Computed values

[PBEsol] Ba6Zn2CdIn3 (Immm, No. 71): ΔEf = -0.3 eV/atom
[AK13] BaAl2O4 (P6322), -1.2% uniaxial strain along [0001] (remark: doubtful): hole effective mass (harmonic mean over directions) = 3.288 m_0
[rev-vdW-DF2] HfO3 (Cmcm, No. 63): calculated electronic band gap = 2.8 eV
[HSE06] Mg3Pb4S3Se4 (R3m): calculated electronic band gap = 0.8 eV
[r²SCAN] Cu2CaSiSSe3 (Cm, No. 8): hole effective mass (harmonic mean over directions) = 0.697 m_0, modulus of rigidity (Hill average) = 17.61 GPa, Young's modulus (Voigt–Reuss–Hill average) = 48.08 GPa, Hill-averaged Poisson ratio = 0.365, speed of sound (longitudinal, polycrystalline) = 4.356 km s⁻¹
[r²SCAN] Cs2AuIrCl6 (Fm-3m, No. 225): V/N = 26 Å^3/atom
[PBEsol] SrGeF (R-3m, No. 166) (remark: without LO-TO splitting): highest phonon wavenumber at q = 0 (without LO–TO splitting) = 273 cm^-1
[r²SCAN] Ti5Nb (Amm2, No. 38), under uniaxial strain of -2% in the [001] direction: calculated electronic band gap = 0.0 eV